Simulation summary

transition-state theory on optB88-vdW//r2SCAN+rVV10 gives the reaction Cl* + Hf(MeCp)2Me(OMe) → Me* + Hf(MeCp)2Cl(OMe) (Hf(MeCp)2Me(OMe) = methoxo(methyl)bis(methylcyclopentadienyl)hafnium) on chlorinated monoclinic HfO2(-111), with 2.3 terminal Cl and 6.9 bridging Cl per nm² (1.31 nm² cell, gas at 10 Pa) (remark: r2SCAN+rVV10 missed its lab check on sticking probabilities; includes the strain of a crowded layer) an Arrhenius parameter Ea for the rate constant from the adsorbed state at 250 °C of 1.76 eV, a common logarithm of the forward reaction rate coefficient (per second, from the adsorbed state) at 250 °C of -6.2, a log10(k_−1/s⁻¹) for the reverse step at 250 °C of -4.7 and a lg of the reactive collision probability at the surface at 250 °C of -16.9.